DFT results

delta-NTa by DFT-r2SCAN -> formation enthalpy -1.0 eV/atom [measured: NTa (phase not stated): formation enthalpy = -58.2 kcal/mol (298 K)]
BS5SrW [P-1] by DFT-r2SCAN -> formation enthalpy -1.1 eV/atom
Cs2O3Ti [Cmcm] by r2SCAN+U -> formation enthalpy -2.6 eV/atom
MgBeS2 [P41212] by r2SCAN+rVV10 -> formation enthalpy -1.4 eV/atom
Al2BiRh2 [I4/mmm] by r2SCAN+rVV10 -> formation enthalpy -0.9 eV/atom
Ti2MnZnGa4 [P4/mmm] by DFT-PBEsol -> formation enthalpy -0.4 eV/atom
Na4MoSe5 [I4] by DFT-r2SCAN -> formation enthalpy -0.9 eV/atom
CuIrO4 [P21/c] by DFT-r2SCAN -> formation enthalpy -0.7 eV/atom
NbO4Pd [C2/c] by DFT-r2SCAN -> formation enthalpy -1.8 eV/atom
Br7CsMo2 [I41/amd] by r2SCAN+U+rVV10 -> formation enthalpy -1.1 eV/atom
Cs3FeI5 [I4/mcm] by r2SCAN+U+rVV10 -> formation enthalpy -1.4 eV/atom
Li2IrTeSe5 [P21/c] by r2SCAN+rVV10 -> formation enthalpy -0.6 eV/atom
Ca2CuSe3 [P3m1] by DFT-r2SCAN -> formation enthalpy -1.6 eV/atom
CuMoNi2 [Fm-3m] by DFT-r2SCAN -> formation enthalpy 0.1 eV/atom
As4InLaMg3 [P3m1] by r2SCAN+rVV10 -> formation enthalpy -0.9 eV/atom
AlH6KLiRb [R-3m] by DFT-r2SCAN -> formation enthalpy -0.4 eV/atom